* ordered In$_{2.5}$Al$_{0.5}$As$_2$N (Pmm2): optB88-vdW density of states within about 0.4 eV of the Fermi level 0.073 states/eV per atom
* InCo$_3$BiS$_2$ (R-3m): GGA-PBEsol lattice constant a 5.348 Å, lattice constant c 13.23 Å, density 8.585 g/cm³, mean distance to the nearest neighbour 2.301 Å, shortest distance from In to its first shell of neighbours 2.692 Å, longest distance from In to its first shell of neighbours 2.692 Å